Simulation summary

compound  symmetry  case  theory  remark  isotropic ⁸⁹Y hyperfine coupling a [MHz]  axial ⁸⁹Y hyperfine coupling b (A∥ = a + 2b) [MHz]
HfSiO4  I41/amd  Al on Si's site next to Y on Hf's site, charge -1, spin 1/2, about Cs symmetry, nucleus: Y with 8 O at 2.17 to 2.40 Å, part of the defect, 2.28 Å from the atom with the most spin  HSE06  the isotropic part lacks core polarization  4.60  0.23
C-type yttrium(III) oxide  -  complex formed by substitutional Hf on the Y site and H in an interstitial position, charge -1, spin 1/2, on the Y site with 6 O at a mean 2.28 Å, about C1 symmetry, nucleus: Y with 6 O at 2.23 to 2.45 Å, with the most spin  PBEsol on HSE06 geometries  hardly checked against measurements for such a metal; the orbital term is left out, and may be large; the isotropic part lacks core polarization  -34.9  -3.32